Q: What does r2SCAN+rVV10 give for an O vacancy near the interface of amorphous Al2O3 on monolayer WSe2 (1.7 Å into the amorphous Al2O3 from interface 1, at a site bonded to 3 Al) (remark: one site in one model; one charge is only metastable; the same calculation in HSE06 missed its lab check)?
A: The E(+1/0) − E$_{v}$, 1L-WSe$_{2}$ is -0.11 eV.